HgO [P63mc] | MACE-MPA-0 (machine-learned potential) | Debye temperature from elastic constants: 109.2 K